Calculated properties

Calculations on intermetallic Co<sub>4</sub>Al<sub>3</sub>Sn (space group P4/mmm) with MACE-MPA-0 (machine-learned potential) yield a Hill shear modulus of 85.17 GPa, an isotropic Young's modulus in the Voigt–Reuss–Hill (VRH) scheme of 220.6 GPa, an elastic tensor component C<sub>11</sub> of 268.1 GPa, an elastic tensor component C<sub>12</sub> of 134.3 GPa, an elastic tensor component C<sub>13</sub> of 140.7 GPa and an elastic tensor component C<sub>33</sub> of 247.2 GPa.
With PET-OMAD-S (machine-learned potential), we obtain for GaBN<sub>2</sub> (space group P-4m2) a Hill shear modulus of 169.2 GPa, an isotropic Young's modulus in the Voigt–Reuss–Hill (VRH) scheme of 416.3 GPa, a frequency of the highest optical mode at Γ in the computed cell of 922.6 1/cm, a ν<sub>VRH</sub> of 0.230, a longitudinal acoustic velocity (polycrystalline average) of 9.464 km/s and a polycrystalline shear wave velocity of 5.601 km/s.
Calculations on L12 TiNi<sub>3</sub> (space group Pm-3m) with r²SCAN yield a Hill shear modulus of 105.6 GPa, an isotropic Young's modulus in the Voigt–Reuss–Hill (VRH) scheme of 271.5 GPa, an elastic tensor component C<sub>11</sub> of 314.1 GPa, an elastic tensor component C<sub>12</sub> of 159.5 GPa, an elastic tensor component C<sub>44</sub> of 130.1 GPa and a ν<sub>VRH</sub> of 0.286.
With HSE, we obtain for Rb2NaMgF6 (space group Fm-3m) a Hill shear modulus of 13.13 GPa, an isotropic Young's modulus in the Voigt–Reuss–Hill (VRH) scheme of 35.40 GPa, an elastic tensor component C<sub>11</sub> of 57.78 GPa, an elastic tensor component C<sub>12</sub> of 29.47 GPa, an elastic tensor component C<sub>44</sub> of 12.48 GPa and a ν<sub>VRH</sub> of 0.348.
Calculations on MgHg<sub>2</sub>STe<sub>2</sub> (space group P3m1) with GGA-PBEsol yield a Hill shear modulus of 13.92 GPa, an isotropic Young's modulus in the Voigt–Reuss–Hill (VRH) scheme of 37.71 GPa, an elastic tensor component C<sub>11</sub> of 67.66 GPa, an elastic tensor component C<sub>12</sub> of 34.68 GPa, an elastic tensor component C<sub>13</sub> of 28.51 GPa and an elastic tensor component C<sub>33</sub> of 68.81 GPa.
With rigid-ion Morse (force field), we obtain for Mg<sub>2</sub>Zn<sub>2</sub>SnSiO<sub>8</sub> (space group C2/m) a Hill shear modulus of 71.16 GPa, an isotropic Young's modulus in the Voigt–Reuss–Hill (VRH) scheme of 185.3 GPa, a ν<sub>VRH</sub> of 0.302, a longitudinal acoustic velocity (polycrystalline average) of 7.074 km/s, a polycrystalline shear wave velocity of 3.766 km/s and a θ<sub>D</sub> from the mean sound velocity of 567.9 K.
With PET-OMat-S (machine-learned potential), we obtain for Sr<sub>2</sub>AlGa<sub>3</sub>S<sub>4</sub>Se<sub>4</sub> (space group Pm) a Hill shear modulus of 18.97 GPa, an isotropic Young's modulus in the Voigt–Reuss–Hill (VRH) scheme of 47.41 GPa, a frequency of the highest optical mode at Γ in the computed cell of 429.6 1/cm, a mixing energy relative to SrGa<sub>2</sub>S<sub>2</sub>Se<sub>2</sub> and SrAl<sub>2</sub>S<sub>2</sub>Se<sub>2</sub> in the Cccm structure of 0.464 meV per atom, a ν<sub>VRH</sub> of 0.250 and a longitudinal acoustic velocity (polycrystalline average) of 3.830 km/s.
Calculations on Sc<sub>6</sub>In<sub>3</sub>P<sub>2</sub>N (space group C2/m) with PET-OMat-S (machine-learned potential) yield a Hill shear modulus of 42.72 GPa, an isotropic Young's modulus in the Voigt–Reuss–Hill (VRH) scheme of 106.8 GPa, a frequency of the highest optical mode at Γ in the computed cell of 400.3 1/cm, a mixing energy relative to Sc<sub>2</sub>InN and Sc<sub>2</sub>InP in the R-3m structure of 38.71 meV per atom, a ν<sub>VRH</sub> of 0.250 and a longitudinal acoustic velocity (polycrystalline average) of 5.252 km/s.
With PET-MAD-S 1.6+D3(BJ) (machine-learned potential), we obtain for K<sub>2</sub>CdThTe<sub>3</sub>S (space group Pm) a Hill shear modulus of 14.44 GPa, an isotropic Young's modulus in the Voigt–Reuss–Hill (VRH) scheme of 35.88 GPa, a frequency of the highest optical mode at Γ in the computed cell of 368.9 1/cm, a ν<sub>VRH</sub> of 0.242, a longitudinal acoustic velocity (polycrystalline average) of 2.915 km/s and a polycrystalline shear wave velocity of 1.700 km/s.
Calculations on BaAg<sub>4</sub>As<sub>2</sub> (barium silver arsenide) (space group R-3m) with PET-OMat-S (machine-learned potential) yield a Hill shear modulus of 13.18 GPa, an isotropic Young's modulus in the Voigt–Reuss–Hill (VRH) scheme of 36.77 GPa, an elastic tensor component C<sub>11</sub> of 107.6 GPa, an elastic tensor component C<sub>12</sub> of 52.06 GPa, an elastic tensor component C<sub>13</sub> of 32.48 GPa and an elastic tensor component C<sub>33</sub> of 84.77 GPa.
Calculations on BaIrSiO<sub>6</sub> (space group P312) with MACE-MPA-0 (machine-learned potential) yield a Hill shear modulus of 36.67 GPa, an isotropic Young's modulus in the Voigt–Reuss–Hill (VRH) scheme of 98.35 GPa, an elastic tensor component C<sub>11</sub> of 184.9 GPa, an elastic tensor component C<sub>12</sub> of 100.7 GPa, an elastic tensor component C<sub>13</sub> of 60.64 GPa and an elastic tensor component C<sub>33</sub> of 138.2 GPa.
With PET-OMAD-S (machine-learned potential), we obtain for Cs<sub>2</sub>Sr<sub>2</sub>BiAs (cesium strontium bismuth arsenide) (space group P4mm) a Hill shear modulus of 6.74 GPa, an isotropic Young's modulus in the Voigt–Reuss–Hill (VRH) scheme of 17.71 GPa, an elastic tensor component C<sub>11</sub> of 30.43 GPa, an elastic tensor component C<sub>12</sub> of 4.75 GPa, an elastic tensor component C<sub>13</sub> of 11.66 GPa and an elastic tensor component C<sub>33</sub> of 26.08 GPa.